[HISS] FePt2Cu in P4/mmm: volume = 14.1 Å³/atom
[SevenNet-0 (machine-learned potential)] Pb5Se4Te in C2/m, +0.75% uniaxial strain along [001]: volume = 31.2 Å³/atom